Simulation summary

Si(001) surface with a 2×1 surface unit cell and H termination, reaction SiH4(g) + H* → SiH3* + H2(g) (exchange with a surface group; the two bonds swap partners) at a surface Ge atom next to Si, 2.36 nm² cell; transition-state theory on HSE06-D3(BJ)//r2SCAN+rVV10 (remark: not checked against measurements); log10 of the reaction rate per free site in s⁻¹ from the gas at 1 Torr and 400 °C: -12.0; log10 of the reaction rate per free site in s⁻¹ from the gas at 1 Torr and 600 °C: -8.3; log10 of the reaction rate per free site in s⁻¹ from the gas at 1 Torr and 800 °C: -6.0; log10 of the reaction rate per free site in s⁻¹ from the gas at 1 Torr and 1000 °C: -4.4; log10 of the rate constant in s⁻¹ from the adsorbed state at 400 °C: -5.0; log10 of the rate constant in s⁻¹ from the adsorbed state at 600 °C: -1.1
Si(100)-(2×1), with one OH and one H on each dimer, and every OH on the same side of the row, etch step (*Si)2(*SiH)Si(OH) + H2O(g) → (*Si)2Si(OH)2 + *SiH2 (H2O breaking the Si-Si dimer bond), 1.18 nm² cell; transition-state theory on rev-vdW-DF2//r2SCAN+rVV10 (remark: r2SCAN+rVV10 missed its lab check on barriers); log10 of the reaction rate per free site (s⁻¹) from the gas at 1 Torr and 25 °C: -12.3; log10 of the reaction rate per free site (s⁻¹) from the gas at 1 Torr and 250 °C: -6.4; log10 of the reaction rate per free site (s⁻¹) from the gas at 1 Torr and 600 °C: -3.1; log10 of the rate constant (s⁻¹) from the adsorbed state at 25 °C: -11.1; log10 of the rate constant (s⁻¹) from the adsorbed state at 250 °C: -1.3; log10 of the rate constant (s⁻¹) from the adsorbed state at 600 °C: 4.0
otherwise hydrogen-covered germanium (110) surface, reaction Ge2H6(g) → Ge2H5* + H* (dissociative adsorption) at two bonded surface atoms (bare Ge and bare Ge), 1.36 nm² cell; transition-state theory on HSE06-D3(BJ)//r2SCAN+rVV10 with a ωB97M-V cluster correction (remark: r2SCAN+rVV10 missed its lab check on barriers); log10 of the reaction rate per free site in s⁻¹ from the gas at 1 Torr and 300 °C: -1.9; log10 of the reaction rate per free site in s⁻¹ from the gas at 1 Torr and 400 °C: -1.4; log10 of the reaction rate per free site in s⁻¹ from the gas at 1 Torr and 500 °C: -1.0; log10 of the rate constant in s⁻¹ from the adsorbed state at 300 °C: 4.8; log10 of the rate constant in s⁻¹ from the adsorbed state at 400 °C: 5.9; log10 of the rate constant in s⁻¹ from the adsorbed state at 500 °C: 6.7
amorphous InGaZnO4 surface bearing 6.9 OH groups per nm², reaction O-ZnEt* + H2O → O-Zn(OH)* + C2H6 (co-reactant's ligand exchange; following O-H* + ZnEt2 → O-ZnEt* + C2H6; the grafted Zn is bonded to two O of the surface), 1.16 nm² cell; transition-state theory on RPBE//r2SCAN+rVV10 (remark: r2SCAN+rVV10 missed its lab check on barriers; one patch of a glass that a learned potential made; the barrier may be largely the molecule's release from another site); log10 of the reaction rate per free site in s⁻¹ from the gas at 1 Torr and 100 °C: -21.3; log10 of the reaction rate per free site in s⁻¹ from the gas at 1 Torr and 200 °C: -16.8; log10 of the reaction rate per free site in s⁻¹ from the gas at 1 Torr and 300 °C: -13.8; log10 of the reaction rate per free site in s⁻¹ from the gas at 1 Torr and 400 °C: -11.7
non-crystalline Al2O3 with 7.2 F atoms per square nanometre, ligand transfer F* + SiCl2(CH3)2 → Cl* + SiFCl(CH3)2, which hands Cl to a top Al atom (originally bonded to 2 O and 2 F), 1.11 nm² cell; transition-state theory on RPBE//r2SCAN+rVV10 (remark: r2SCAN+rVV10 missed its lab check on barriers; one patch of a glass that a learned potential made; the barrier may be largely the molecule's release from another site; the surface is metastable, as it has a lower form); log10 of the reaction rate per free site (s⁻¹) from the gas at 1 Torr and 150 °C: -11.1; log10 of the reaction rate per free site (s⁻¹) from the gas at 1 Torr and 250 °C: -9.0; log10 of the reaction rate per free site (s⁻¹) from the gas at 1 Torr and 350 °C: -7.6
(2×2) reconstruction of clean GaAs(111)A, reaction SiH4(g) → SiH3* + H* (dissociative adsorption; SiH3 goes to the As atom and H to the Ga atom) at two bonded surface atoms (bare Ga and bare As), 1.66 nm² cell; transition-state theory on rev-vdW-DF2//r2SCAN+rVV10 (remark: r2SCAN+rVV10 missed its lab check on barriers; a higher saddle may lie on the way); log10 of the reaction rate per free site in s⁻¹ from the gas at 1 Torr and 400 °C: -5.1; log10 of the reaction rate per free site in s⁻¹ from the gas at 1 Torr and 550 °C: -3.8; log10 of the reaction rate per free site in s⁻¹ from the gas at 1 Torr and 700 °C: -2.8
bilayer-stepped 4H-SiC(0001), otherwise H-saturated, reaction SiCl3CH3(g) → SiCl2CH3* + Cl* (dissociative adsorption; SiCl2CH3 goes to the C atom and Cl to the Si atom) at an atom of a step's edge and the lower terrace's nearest (bare C and bare Si), 2.62 nm² cell; transition-state theory on RPBE//r2SCAN+rVV10 (remark: r2SCAN+rVV10 missed its lab check on barriers); log10 of the reaction rate per free site in s⁻¹ from the gas at 1 Torr and 1100 °C: -2.9; log10 of the reaction rate per free site in s⁻¹ from the gas at 1 Torr and 1350 °C: -2.3; log10 of the reaction rate per free site in s⁻¹ from the gas at 1 Torr and 1600 °C: -1.9
OH-functionalized amorphous SiO2 at 4.1 OH/nm², etch step (*O)3SiCl + HF(g) → (*O)2SiClF + *OH (HF breaking the Si-O back bond), at the Si that starts bonded to O at 1.61, O at 1.63, O at 1.64 and Cl at 2.01 Å, whose 1.64 Å bond breaks, 1.45 nm² cell; transition-state theory on HSE06-D3(BJ)//r2SCAN+rVV10 with a CCSD(T) cluster correction (remark: r2SCAN+rVV10 missed its lab check on barriers; one patch of a glass that a learned potential made; one site of one small amorphous model; the surface is metastable, as it has a lower form); log10 of the reaction rate per free site in s⁻¹ from the gas phase at 1 Torr and 25 °C: -13.4; log10 of the reaction rate per free site in s⁻¹ from the gas phase at 1 Torr and 250 °C: -6.7; log10 of the reaction rate per free site in s⁻¹ from the gas phase at 1 Torr and 600 °C: -3.0; log10 of the rate constant in s⁻¹ for reaction from the adsorbed state at 25 °C: -13.3; log10 of the rate constant in s⁻¹ for reaction from the adsorbed state at 250 °C: -2.4; log10 of the rate constant in s⁻¹ for reaction from the adsorbed state at 600 °C: 3.4
β-Si3N4(0001) with surface densities of 6.0 NH2/nm² and 6.0 NH/nm², etch step (*N)2(*NH)Si(NH2) + H2O(g) → (*N)2(*NH)Si(OH) + NH3(g) (H2O replacing NH2), 1.50 nm² cell; transition-state theory on ωB97M-V//r2SCAN+rVV10 (remark: r2SCAN+rVV10 missed its lab check on barriers); log10 of the reaction rate per free site (s⁻¹) from the gas at 1 Torr and 25 °C: -20.9; log10 of the reaction rate per free site (s⁻¹) from the gas at 1 Torr and 250 °C: -11.2; log10 of the reaction rate per free site (s⁻¹) from the gas at 1 Torr and 600 °C: -6.0; log10 of the rate constant (s⁻¹) from the adsorbed state at 25 °C: -16.3; log10 of the rate constant (s⁻¹) from the adsorbed state at 250 °C: -4.3; log10 of the rate constant (s⁻¹) from the adsorbed state at 600 °C: 2.0
m-HfO2(-111) fluorinated to 18.3 F per nm², ligand transfer F* + NbCl5 → Cl* + NbFCl4, which hands Cl to a top Hf atom (originally bonded to 5 F and 3 O), 1.31 nm² cell; transition-state theory on ωB97M-V//r2SCAN+rVV10 (remark: r2SCAN+rVV10 missed its lab check on barriers; a higher saddle may lie on the way; the products lie above the transition state; the starting site has a lower form; the surface is metastable, as it has a lower form); log10 of the reaction rate per free site (s⁻¹) from the gas at 1 Torr and 150 °C: 1.4; log10 of the reaction rate per free site (s⁻¹) from the gas at 1 Torr and 250 °C: 1.0; log10 of the reaction rate per free site (s⁻¹) from the gas at 1 Torr and 350 °C: 0.7; log10 of the rate constant (s⁻¹) from the adsorbed state at 150 °C: 3.5; log10 of the rate constant (s⁻¹) from the adsorbed state at 250 °C: 5.2; log10 of the rate constant (s⁻¹) from the adsorbed state at 350 °C: 6.3
bare rutile TiO2(110), etch step CF4(g) → CF3 (on 1 O and 1 Ti) + F (on 1 Ti) (CF4 breaking its C-F bond), 1.15 nm² cell; transition-state theory on RPBE//r2SCAN+rVV10 (remark: not checked against measurements; sensitive to the slab's thickness); log10 of the reaction rate per free site (s⁻¹) from the gas at 1 Torr and 25 °C: -44.4; log10 of the reaction rate per free site (s⁻¹) from the gas at 1 Torr and 250 °C: -24.3; log10 of the reaction rate per free site (s⁻¹) from the gas at 1 Torr and 600 °C: -13.3
GaN(10-10) clean surface, reaction AsH3(g) → AsH2* + H* (dissociative adsorption; AsH2 goes to the Ga atom and H to the N atom) at two bonded surface atoms (bare Ga and bare N), 1.32 nm² cell; transition-state theory on HSE06-D3(BJ)//r2SCAN+rVV10 (remark: r2SCAN+rVV10 missed its lab check on barriers; a higher saddle may lie on the way); log10 of the reaction rate per free site in s⁻¹ from the gas at 1 Torr and 700 °C: 4.0; log10 of the reaction rate per free site in s⁻¹ from the gas at 1 Torr and 900 °C: 3.9; log10 of the reaction rate per free site in s⁻¹ from the gas at 1 Torr and 1100 °C: 3.9; log10 of the rate constant in s⁻¹ from the adsorbed state at 700 °C: 9.5; log10 of the rate constant in s⁻¹ from the adsorbed state at 900 °C: 10.2; log10 of the rate constant in s⁻¹ from the adsorbed state at 1100 °C: 10.6